Calculations on NbW₃S₇Se in Pm, no. 6 (+2% biaxial strain in the (001) plane, other dimensions held) with PBE+D3(BJ) yield a strain energy of 11.66 meV atom⁻¹ and a mean biaxial stress (tension positive) of 5.116 GPa. With PBEsol, we obtain for a 2D sheet of ZrSnSe₄ (-0.75% biaxial strain in its plane) a strain energy of 1.126 meV atom⁻¹ and an average in-plane stress σ_2D (+ tensile, − compressive) of -0.583 N/m. Calculations on FePt2Ni5 in P4/mmm (+1.5% biaxial strain in the (001) plane) with PET-OMat-S (machine-learned potential) yield a strain energy of 3.866 meV atom⁻¹ and a mean biaxial stress (tension positive) of 3.293 GPa. With MACE-MPA-0 (machine-learned potential), we obtain for ordered AlP₀.₈₇₅As₀.₁₂₅ in Pmm2, no. 25 (+1% uniaxial strain along [010]) a strain energy of 0.789 meV atom⁻¹ and a σ_uniaxial (tensile > 0) of 1.184 GPa. Calculations on CdHgSTe in R3m (-3% biaxial strain in the (0001) plane) with PBE yield a strain energy of 12.72 meV atom⁻¹ and a mean biaxial stress (tension positive) of -2.225 GPa. With MACE-MPA-0 (machine-learned potential), we obtain for FePtPdNi in Pmmm, no. 47 (-1% uniaxial strain along [010]) a strain energy of 0.675 meV atom⁻¹ and a σ_uniaxial (tensile > 0) of -1.563 GPa. Calculations on Ta₂NbSi₆ in C222, no. 21 (-1.5% biaxial strain in the (001) plane) with LDA (remark: doubtful: it includes the strain energy of another functional's geometry) yield a strain energy of -7.337 meV atom⁻¹. Calculations on MnAlO3 in P-1 (-2.4% biaxial strain in the (001) plane) with MACE-MPA-0 (machine-learned potential) yield a strain energy of 13.52 meV atom⁻¹ and a mean biaxial stress (tension positive) of -9.289 GPa. With SevenNet-l3i5 (machine-learned potential), we obtain for TiIr₃O₈ in C2/m, no. 12 (+3.6% uniaxial strain along [010]) a strain energy of 13.43 meV atom⁻¹ and a σ_uniaxial (tensile > 0) of 11.60 GPa. With PET-OMat-S (machine-learned potential), we obtain for Ti3Sn in Cmcm (+2% uniaxial strain along [010], other dimensions held) a strain energy of 3.470 meV atom⁻¹ and a σ_uniaxial (tensile > 0) of 3.087 GPa. With revPBE+D3(BJ), we obtain for LiBSe₂ in P3m1, no. 156 (+3% biaxial strain in the (0001) plane) a strain energy of 13.83 meV atom⁻¹ and a mean biaxial stress (tension positive) of 3.994 GPa. Calculations on a 2D sheet of Ge₂BiSb₃Te₈ (+1.5% biaxial strain in its plane) with MACE-MPA-0 (machine-learned potential) yield a strain energy of 2.683 meV atom⁻¹ and an average in-plane stress σ_2D (+ tensile, − compressive) of 1.208 N/m.